HSE06@PBE predicts that beta-quartz germanium(IV) oxide [P6₂22, no. 180] has a calculated smallest direct gap of 4.925 eV. In experiments on GeO2 (rutile, P42/mnm), the band gap is 4.68 eV.